Simulation summary

transition-state theory on r2SCAN+rVV10 predicts that the reaction Hf(NMe2)4 → Hf(NMe2)3* + NMe2* (Hf(NMe2)4 = tetrakis(dimethylamido)hafnium) at a full inhibitor layer of bis(dimethylamino)dimethylsilane (bound by SiMe2(NMe2)2 + H* → SiC4H12N* + C2H7N; 1.4 per nm²), less one molecule per cell, on Cu2O(100) with 5.6 bridging OH per nm² (a model of copper's native oxide) (1.43 nm² cell, gas at 10 Pa) (remark: not checked against measurements; from a constrained structure, not a true saddle; with estimated vibrations) has a log10 A (s⁻¹), reaction from the adsorbed state, 250 °C of 13.1 and a log k (base 10, k in s⁻¹) for the surface reaction from the adsorbed state at 250 °C of 6.2.
RPBE predicts that Co on the Al site (Co_Al) in monoclinic Cu-Al compound CuAl (C2/m) (Al site, Wyckoff position 2d, β = 125°) (remark: not checked against measurements; it's magnetic in only some functionals) has an E_f − E_f,min for Co sites, Cu-rich limit bounded by zero native defect formation energy of 1.11 eV, an E_f − E_f,min for Co sites, Al-rich limit bounded by zero native defect formation energy of 1.91 eV and a defect formation energy relative to the lowest-energy Co site, with chemical potentials halfway between their extremes of 1.51 eV.
r2SCAN predicts that an O atom (bonded to 1 In, 1 Ga and 1 Zn; 2.62 Å from the defect) at an O vacancy (charge 0; the missing O was bonded to 1 In, 1 Ga and 1 Zn; nearest metals In at 1.5 Å, Zn at 1.7 Å, Ga at 2.7 Å, Zn at 2.9 Å and Zn at 3.5 Å) in low-density amorphous structure of InGaZnO₄ at 4.75 grams per cubic centimetre (remark: such values missed their lab check; a learned potential made the glass; includes a lasting rearrangement of the glass) has a ¹⁷O C_Q of 4.93 MHz and a quadrupole asymmetry parameter η of 0.39.
scalar-relativistic r2SCAN predicts that a two-atom system of uncharged S and Ni in free space (lowest electronic state found, interaction energy divided by the bare nuclear Coulomb repulsion) (remark: not checked against measurements) has a screening function Φ(R = 1.8 Å) of -0.00104.
r2SCAN-D4//ωB97X-D3(BJ) predicts that the gas-phase dissociation pyrrolidine → NC4H8 + H (remark: not checked against measurements) has an energy required to break the bond at T = 0 K of 3.58 eV.
r2SCAN+rVV10 predicts that the (101̄0) 180° domain wall in wurtzite CdSe (zigzag inversion domain boundary IDB*) (remark: this method missed its lab check) has a dilation across the domain wall of 10 pm.
LAK predicts that an O vacancy in a stack of orthorhombic Hf0.5Zr0.5O2 between TiN(111) electrodes with 5.6 more O per nm² (3.8 Å from the electrode's outer plane at interface 2, in the orthorhombic Hf0.5Zr0.5O2, at a site bonded to 1 Hf + 2 Zr, 6.3×10¹³ per cm²) (remark: one site in one model; not checked against measurements) has a defect formation energy, E_F set by the metal electrode, μ from the total energy of the O₂ molecule of 5.96 eV, an energy change on transferring O from this site to an interstitial site within the gate metal (negative if favorable) of 7.43 eV, an E_scav(O), this site → pre-existing V_N in the electrode (negative = exothermic) of 1.12 eV and a ΔE for O transfer from this site to the nearest interface (negative = exothermic) of 2.23 eV.
transition-state theory on optB88-vdW//r2SCAN+rVV10 gives tricarbonyl(trimethylenemethane)ruthenium adsorbed on a full inhibitor layer of pyridine (bound by pyridine + H* → C5H6N*; 1.4 per nm²), less one molecule per cell, on a-TiO₂ slab with 4.1 surface OH per nm² (1.46 nm² slab cell, gas phase at 10 Pa) (remark: not checked against measurements; one patch of a glass that a learned potential made; with estimated vibrations) a base-10 logarithm of the equilibrium fractional coverage of the intact adsorbate at 250 °C, without reactions of -6.6.